DFT results

| Crystal | Space group | Case | Theory | Remark | Result |
|---|---|---|---|---|---|
| Mn5Co | Cmmm | (100) surface, 7.0 Å film | SOGGA | doubtful: it includes the strain energy of another functional's geometry | surface energy σ 3.54 J m⁻² |
| Ag-In compound Ag7In3 | C2/m | (100) surface plane, 7.3 Å thick film | BEEF-vdW | - | electronic density of states near the Fermi level (within about 0.2 eV) 0.468 states/eV per atom |